compound & space group & system & functional & remark & result \\
\hline
non-crystalline Ga-Zn oxide of metal composition Ga:Zn = 1:1 & - & O atom (bonded to 2 Ga and 2 Zn; to 2 Ga and 1 Zn without the defect; 3.89 Å from the defect) at interstitial H (charge -1; as H on metal; nearest metals Ga at 1.6 Å, Ga at 2.2 Å, Ga at 3.0 Å, Zn at 3.1 Å and Zn at 3.3 Å) & r²SCAN & such values missed their lab check; a learned potential made the glass; usually not the lowest form at this charge; the sign means little, as η is near 1 & quadrupole coupling C_Q of ¹⁷O -1.55 MHz; field-gradient asymmetry η 0.90 \\
4H-SiC & P63mc & interstitial N, 4H polytype, charge -1, C1 symmetry & RPBE at r²SCAN's lattice & - & bond length N-C (at the defect) 1.440 Å \\
surface reaction SiH₂CH₂CHCH₂(a) → CH₂CHCH₂(a) + SiH₂(a) over Si-terminated IrSi(011) (axes b < a < c) & - & - & rev-vdW-DF2 & this method missed its lab check & activation barrier from the adsorbed reactant 0.71 eV \\
(101) surface of α-cristobalite SiO₂ with a single-silanol density of 4.9 nm⁻² & - & Cl atom (in Cl2MoO; bonded to Mo) of the adsorbed product of the step O-MoOCl3* + H → O-MoOCl2* + HCl (earlier: MoOCl4 binds at O-H and loses Cl as HCl), areal coverage of 0.61 per square nanometer & HSE06 ΔSCF on r²SCAN+rVV10 geometries & not checked against measurements; the product may have lower forms & core-level Cl 2p3/2 binding-energy shift (relative to Cl bonded to Mo in gaseous MoOCl4) -1.42 eV \\
low-density non-crystalline InGaZnO₄ (mass density 5.53 g/cm³) & - & O atom (bonded to 1 In, 1 Ga and 1 Zn; 3.40 Å from the defect) at interstitial H (charge +1; as a hydroxyl; nearest metals Zn at 2.5 Å, In at 2.6 Å, Zn at 2.6 Å, Ga at 2.7 Å and Zn at 2.9 Å) & LAK on r²SCAN geometries & such values missed their lab check; a learned potential made the glass; the structure isn't a minimum in HSE06; includes a lasting rearrangement of the glass & quadrupole coupling C_Q of ¹⁷O 5.36 MHz \\
amorphous Al2O3 with 7.2 OH per nm² & - & MoO2Cl2 adsorbed on a full inhibitor layer of 1,3-diisopropylimidazol-2-ylidene (bound by IiPr → IiPr*; 0.9 per nm²), 1.11 nm² cell & ωB97M-V//r²SCAN+rVV10 & not checked against measurements; one patch of a glass that a learned potential made; the slab has a lower form & molecular adsorption energy (negative if bound) -1.73 eV \\
GaSb & F-43m & Se on Sb's site at the antiphase boundary on (110), charge +1 & PBEsol on rescaled r²SCAN geometries (VASP) & not checked against measurements & segregation energy (on the site nearest the fault plane, negative if bound) 0.289 eV; segregation energy (on the lowest site near the fault, negative if bound) -0.031 eV \\
clean Cu(111) & - & reaction [C2H3O2]* + Hf(MeCp)2Me(OMe) → Me* + [C2H3O2]Hf(MeCp)2(OMe)* (Hf(MeCp)2Me(OMe) = methoxo(methyl)bis(methylcyclopentadienyl)hafnium) at a full inhibitor layer of acetic acid (bound by AcOH → C2H3O2* + ½ H2; 6.7 per nm²), 1.48 nm² surface unit cell & optB88-vdW//r²SCAN+rVV10 & not checked against measurements; a product has no bond to the surface, and might desorb & reaction energy (from the separated reactants to the adsorbed products) -1.04 eV \\
Se-site-doped 2H-WSe₂ (P63/mmc) with an atomic ratio As/(Se + As) of 1.56% (5.0×10²⁰ cm⁻³) & - & bulk layered structure, periodically repeated neutral impurities, r2SCAN+rVV10 lattice of the pure host, spin-orbit coupling not included & TASK on r²SCAN+rVV10 geometries & not checked against measurements & Fermi level below the valence band edge (undoped host with as many holes in rigid bands) 0.265 eV; density of states at the Fermi level (undoped host with as many holes in rigid bands) 4.3e+21 per eV per cm³ \\
bare (100) face of TiN & - & reaction Ru(dmbd)(CO)3 → Ru(CO)3* + dmbd* (Ru(dmbd)(CO)3 = tricarbonyl(2,3-dimethylbutadiene)ruthenium) at a full inhibitor layer of pyridine (bound by pyridine → C5H4N* + ½ H2; 4.5 per nm²), 1.78 nm² surface unit cell & optB88-vdW//r²SCAN+rVV10 & not checked against measurements; from a constrained structure, not a true saddle; its electronic state is in doubt & activation barrier (from the adsorbed state) 6.03 eV \\
two-atom system of uncharged Be and Cd in free space & - & lowest-energy state found, ratio of the interatomic potential to the unscreened nuclear repulsion & scalar-relativistic r²SCAN & not checked against measurements & screening function (1.5 Å apart) 0.00332; screening function (1.6 Å apart) 0.00251; screening function (1.8 Å apart) 0.00145; screening function (2 Å apart) 0.000700; screening function (2.2 Å apart) 0.000250; screening function (2.4 Å apart) 5.01e-06 \\
fluorinated anatase TiO2(101), with 5.2 terminal F and 5.2 bridging F per nm² & - & surface Ti atom (bonded to 2 F and 4 O; 1.7 Å below the surface's top heavy atom; one of 6 alike) & r²SCAN on r²SCAN+rVV10 geometries & less sure, as electrons probably drifted into a level that the hole pulls down & Bader charge of Ti (with the core hole, counting its charge) 2.20 e \\
wurtzite AlN & P63mc & Ge on N's site, net spin 2 μB at charge +1 and 1 μB at charge 0 & HISS & such values missed their lab check & relaxation energy (charge +1, from the geometry of charge 0) 0.81 eV; Huang Rhys factor (charge +1, from the geometry of charge 0) 16; effective phonon energy (charge +1, along the +1/0 configuration coordinate) 43 meV; relaxation energy (charge 0, from the geometry of charge +1) 0.87 eV; Huang Rhys factor (charge 0, from the geometry of charge +1) 15; effective phonon energy (charge 0, along the +1/0 configuration coordinate) 49 meV \\
bare CoSi2(111), ending in a Si-Co-Si trilayer & - & surface Si atom (bonded to 3 Co and 3 Si, and to O of the adsorbate; 0.1 Å below the adsorbate-free surface's top heavy atom) beside intact adsorbed EtCOOH, coverage 0.91 per nm² & r²SCAN on r²SCAN+rVV10 geometries & at best metastable, as a reacted form is lower & Bader charge of Si (ground state) 0.95 e; Bader charge of Si (with the core hole, counting its charge) 0.13 e \\
hexagonal GaN & #186 & (11-20) cleavage, wurtzite, cleaved across the 1.59 Å interlayer spacing, mixed Ga/N termination on both faces & HSE06 on r²SCAN geometries & not checked against measurements & relaxed work of separation (both faces together, in the 1×1 cell) 3.73 J/m² \\
NH₃* dissociation to NH₂* + H* on F/Mo(110) with 10.7 F atoms/nm² & - & 1.12 nm² surface supercell & harmonic transition-state theory on optB88-vdW//rev-vdW-DF2 & the same calculation in rev-vdW-DF2 missed its lab check on clean surfaces' barriers; the layer has a lower arrangement that the search missed; the barrier may be too high, as the path starts above the reactants' lowest state & log10 of the forward rate constant in s⁻¹ (200 °C) 3.6; log10 of the forward rate constant in s⁻¹ (300 °C) 5.2; log10 of the forward rate constant in s⁻¹ (400 °C) 6.3; log10 of the backward rate constant in s⁻¹ (300 °C, per site at unit coverages) 1.0 \\
reaction Mo((CH3)3CN)2(CH3NCH2)(N(CH3)2)* → Mo((CH3)3CN)2(N(CH3)2)* + CH3NCH2* on Si-terminated hexagonal MoSi2(10-11) & - & - & RPBE//rev-vdW-DF2 & only an estimate, as no saddle converged & activation barrier from the adsorbed reactant 0.69 eV \\
PtHg & P4/mmm & r2SCAN structure & HSE06 + Boltzmann transport with a constant relaxation time & the same calculation in r2SCAN missed its lab check on Hall coefficients for a constant mean free path; the mean Hall coefficient's sign depends on the scattering that is assumed & ordinary weak-field Hall coefficient at 295 K (negative if electron-like) (field along a) -0.434 ×10⁻¹⁰ m³/C; ordinary weak-field Hall coefficient at 295 K (negative if electron-like) (field along c) 1.23 ×10⁻¹⁰ m³/C; ordinary weak-field Hall coefficient at 295 K (negative if electron-like) (averaged over directions) 0.121 ×10⁻¹⁰ m³/C \\
the aqueous cleavage of the Si-F bond of Si(OH)2F-F by acid hydrolysis with H3O⁺ & - & 3 further explicit waters, etchant at 1 mol/L, associative path & r²SCAN-D4/SMD//B3LYP-D4 & this method missed its lab check; probably too high, as the hydronium must stay beside the bond & Gibbs energy of the product complex relative to the separated reactants (25 °C) 54.5 kJ/mol \\
Si-I & - & Tc interstitial, charge -1, spin 1, about Td symmetry, nucleus: Si with 4 Si at 2.35 to 2.36 Å, 5.93 Å from the atom with the most spin, mean of 12 alike & HSE & sensitive to the k-mesh; the isotropic part lacks core polarization & principal ²⁹Si hyperfine value (smallest in size) -5.14 MHz; principal ²⁹Si hyperfine value (middle in size) -5.32 MHz; principal ²⁹Si hyperfine value (largest in size) -6.24 MHz \\
wurtzite ZnO doped with 8.33% Sr on the cation sites & - & zero stress, single Zn₄₄Sr₄O₄₈ SQS, homogeneous polarization switching via the nonpolar h-BN-like phase & HSE06 on r²SCAN+rVV10 geometries & not checked against measurements & switching barrier 137.6 meV per formula unit \\
m-HfO₂ & - & C on the Hf site, q = 0, C displaced into an interstitial–vacancy-like geometry, isotropic average & HSE06 (partly with r²SCAN force constants) + T-matrix and Boltzmann transport & the same calculation in r2SCAN missed its lab check; the host's anharmonic force constants fit less well than usual & lattice thermal conductivity at 300 K (1e17 defects/cm³) 13.0 W/(m K); lattice thermal conductivity at 300 K (1e18 defects/cm³) 13.0 W/(m K); lattice thermal conductivity at 300 K (1e19 defects/cm³) 12.5 W/(m K); lattice thermal conductivity at 300 K (1e20 defects/cm³) 9.41 W/(m K); lattice thermal conductivity at 300 K (1e21 defects/cm³) 4.39 W/(m K) \\
defect complex of an oxygen vacancy and an added hydrogen atom near the a-HfO₂/a-InGa₃Zn₂O₈ heterointerface & - & 1.4 Å into the a-InGa₃Zn₂O₈ from interface 1 & r²SCAN & one site in one model; shallow levels aren't counted; the passivant doesn't stay bonded at the defect; includes a wider rearrangement of the stack; its depth differs with its charge & stable charge across the gap of amorphous InGa3Zn2O8 3 e \\
gas-phase dissociative ionization e⁻ + RhCp(CO)(SMe2) → Rh(CO)(SMe2)⁺ + Cp + 2 e⁻ & - & - & B2GP-PLYP-D3(BJ)//ωB97X-D3(BJ) & not checked against measurements; a ground state's spin is unsure & thermochemical threshold energy at 0 K 10.52 eV \\